Computed values

Crystal  Method  Remark  Γex per path for step descent at 25 °C [s⁻¹]  Γex per path for step descent at 100 °C [s⁻¹]
isolated Mg adatom at the A-type step (square microfacet) of Al(111)  transition-state theory on r2SCAN+rVV10  this method missed its lab check on barriers; the prefactor is assumed, and may be tenfold off  1.8e+10  4.3e+10